crystal, case, functional, remark, desorption energy of the gaseous product [eV]
(0001) face of alpha-quartz SiO2 bearing 9.7 fluorine atoms per square nanometer, "etch step (*O)2SiF2 + HF(g) + H2O(g) → (*O)SiF3 + *OH + H2O(g) (HF breaking the Si-O back bond, with H2O as the proton's relay), lateral cell size: 1.44 nm²", HSE06-D3(BJ)//r2SCAN+rVV10 with a CCSD(T) cluster correction, not checked against measurements; a better way to the gas may need less; a state may be no true minimum, 0.53